r2SCAN predicts that Na at the Σ3 (111)[1-10] symmetric tilt grain boundary in fcc Cu (substituting for Cu 2.1 Å from the boundary plane, one solute atom per 0.66 nm²) (remark: this method missed its lab check) has a solute segregation energy, referenced to a substitutional site in bulk Cu (negative values favour segregation) of 0.01 eV.